Calculated properties

* monoclinic HfNbSe$_{4}$ [P2/m]: PBEsol+DMFT largest local d moment surviving at long times in the paramagnet 0.237 Bohr magnetons, maximum instantaneous local moment of a d shell 1.707 Bohr magnetons, quasi-particle mass in units of the bare band mass 1.132
* orthorhombic Bi$_{2}$S$_{2}$Se [Immm]: DFT (PBEsol) average volume per atom 29.5 Å³/atom